Calculated properties

Calculations on Mn2Cr6Co in No. 71 with r²SCAN (remark: doubtful: the cell and its end members may not have kept one structure) yield an energy relative to the composition-weighted average of Mn8Co and Cr8Co in their I4/mmm forms of -83.95 meV atom⁻¹.